{"formula": "ZrSeTe", "sg": "P-3m1", "case": "sheet, 1 layer", "xc": "LDA", "work function Φ [eV]": 5.14}